Simulation summary

Within DFT (PBEsol), PdIn2Br4Cl2 [#139] (-1.5% uniaxial strain along [001]) is found to have a strain energy of 0.285 meV atom⁻¹ and a uniaxial stress (+ tensile, − compressive) of -0.183 GPa. Within DFT (LDA), Y3CoZn2 [#123] is found to have a magnetic moment of 0.06 μ_B/atom. Lu2NbVO8 [#5] (at 4.5 GPa) was studied in DFT (PBEsol) (remark: doubtful), where its extinction coefficient κ (λ = 193 nm) equals 1.150. AgBSi4N4 [P-43m] was studied in DFT (PBEsol), where its theoretical bandgap equals 0.60 eV.